Calculated properties

Compound & Space group & Theory & Result \\
\hline
La2NiSb4 & P-4m2 & r2SCAN+rVV10 & avg. Bader vol. (La) 22.9 Å^3; avg. Bader vol. (Ni) 15.2 Å^3; avg. Bader vol. (Sb) 32.6 Å^3 \\
BaAuSb & P63/mmc & r2SCAN+rVV10 & avg. Bader vol. (Ba) 27.4 Å^3; avg. Bader vol. (Au) 30.2 Å^3; avg. Bader vol. (Sb) 34.4 Å^3 \\
Rb2Cd2InCl7 & I4/mmm & r2SCAN+rVV10 & avg. Bader vol. (Rb) 29.1 Å^3; avg. Bader vol. (Cd) 15.0 Å^3; avg. Bader vol. (In) 32.1 Å^3; avg. Bader vol. (Cl) 31.6 Å^3 \\
Ba2LaPaO6 & P21/c & r2SCAN meta-GGA & avg. Bader vol. (Ba) 24.6 Å^3; avg. Bader vol. (La) 18.5 Å^3; avg. Bader vol. (Pa) 15.6 Å^3; avg. Bader vol. (O) 15.9 Å^3 \\
Cs2KSnF8 & P2/m & r2SCAN meta-GGA & avg. Bader vol. (Cs) 35.3 Å^3; avg. Bader vol. (K) 21.0 Å^3; avg. Bader vol. (Sn) 9.4 Å^3; avg. Bader vol. (F) 17.1 Å^3 \\
NaBaGaSe3 & Pnma & r2SCAN+rVV10 & avg. Bader vol. (Na) 10.1 Å^3; avg. Bader vol. (Ba) 27.7 Å^3; avg. Bader vol. (Ga) 14.3 Å^3; avg. Bader vol. (Se) 38.5 Å^3 \\
Ca2RhPtN & P4/mmm & r2SCAN meta-GGA & avg. Bader vol. (Ca) 12.7 Å^3; avg. Bader vol. (Rh) 21.3 Å^3; avg. Bader vol. (Pt) 32.8 Å^3; avg. Bader vol. (N) 12.1 Å^3 \\
CaLaAl2Si2 & P-3m1 & r2SCAN meta-GGA & avg. Bader vol. (Ca) 14.7 Å^3; avg. Bader vol. (La) 24.3 Å^3; avg. Bader vol. (Al) 13.3 Å^3; avg. Bader vol. (Si) 35.4 Å^3 \\
Ba2NdMoO6 & C2/m & r2SCAN+U & avg. Bader vol. (Ba) 23.4 Å^3; avg. Bader vol. (Nd) 15.8 Å^3; avg. Bader vol. (Mo) 9.2 Å^3; avg. Bader vol. (O) 14.1 Å^3 \\
CH6N2OS & P21/c & r2SCAN+rVV10 & avg. Bader vol. (C) 6.6 Å^3; avg. Bader vol. (H) 2.7 Å^3; avg. Bader vol. (O) 18.3 Å^3; avg. Bader vol. (N) 16.1 Å^3; avg. Bader vol. (S) 28.9 Å^3 \\
Nd4B4O11F2 & C2/c & r2SCAN meta-GGA & avg. Bader vol. (Nd) 15.6 Å^3; avg. Bader vol. (B) 1.3 Å^3; avg. Bader vol. (O) 12.3 Å^3; avg. Bader vol. (F) 12.4 Å^3 \\
Ba3Rh2O9 & R-3c & r2SCAN meta-GGA & avg. Bader vol. (Ba) 22.2 Å^3; avg. Bader vol. (Rh) 9.7 Å^3; avg. Bader vol. (O) 12.7 Å^3 \\
Rh7Te & Fm-3m & r2SCAN meta-GGA & avg. Bader vol. (Rh) 14.3 Å^3; avg. Bader vol. (Te) 15.7 Å^3 \\
Sr2Rh4AuSn3 & P-4m2 & r2SCAN meta-GGA & avg. Bader vol. (Sr) 18.6 Å^3; avg. Bader vol. (Rh) 22.8 Å^3; avg. Bader vol. (Au) 23.5 Å^3; avg. Bader vol. (Sn) 21.9 Å^3 \\
Hf5Fe4Ni & P4/mmm & r2SCAN meta-GGA & avg. Bader vol. (Hf) 14.0 Å^3; avg. Bader vol. (Fe) 17.1 Å^3; avg. Bader vol. (Ni) 17.2 Å^3 \\
AgCu(NH3)4(SCN)3 & C2/m & r2SCAN+rVV10 & avg. Bader vol. (Ag) 22.5 Å^3; avg. Bader vol. (Cu) 10.4 Å^3; avg. Bader vol. (C) 10.4 Å^3; avg. Bader vol. (N) 16.7 Å^3; avg. Bader vol. (H) 3.3 Å^3; avg. Bader vol. (S) 27.7 Å^3 \\
Ti2Ni9Sn & P4/mmm & r2SCAN meta-GGA & avg. Bader vol. (Ti) 8.9 Å^3; avg. Bader vol. (Ni) 12.1 Å^3; avg. Bader vol. (Sn) 14.6 Å^3 \\
SrMg3Sn2 & C2/m & r2SCAN meta-GGA & avg. Bader vol. (Sr) 22.6 Å^3; avg. Bader vol. (Mg) 10.1 Å^3; avg. Bader vol. (Sn) 56.1 Å^3 \\
Sc2CuGa2 & P4/mbm & r2SCAN meta-GGA & avg. Bader vol. (Sc) 12.2 Å^3; avg. Bader vol. (Cu) 20.1 Å^3; avg. Bader vol. (Ga) 22.1 Å^3 \\
Cu5Ge & Cmmm & r2SCAN meta-GGA & avg. Bader vol. (Cu) 11.5 Å^3; avg. Bader vol. (Ge) 14.6 Å^3 \\
SrCaRh & Cmce & r2SCAN meta-GGA & avg. Bader vol. (Sr) 25.2 Å^3; avg. Bader vol. (Ca) 19.2 Å^3; avg. Bader vol. (Rh) 47.2 Å^3 \\
CaYAgAu & F-43m & r2SCAN meta-GGA & avg. Bader vol. (Ca) 13.6 Å^3; avg. Bader vol. (Y) 16.9 Å^3; avg. Bader vol. (Ag) 29.2 Å^3; avg. Bader vol. (Au) 33.9 Å^3 \\
Sr3Pd2Ga2 & Pbcm & r2SCAN meta-GGA & avg. Bader vol. (Sr) 21.1 Å^3; avg. Bader vol. (Pd) 28.7 Å^3; avg. Bader vol. (Ga) 29.5 Å^3 \\
Ca3Cd(CO3)4 & R32 & r2SCAN meta-GGA & avg. Bader vol. (Ca) 12.1 Å^3; avg. Bader vol. (Cd) 16.3 Å^3; avg. Bader vol. (C) 3.2 Å^3; avg. Bader vol. (O) 15.2 Å^3 \\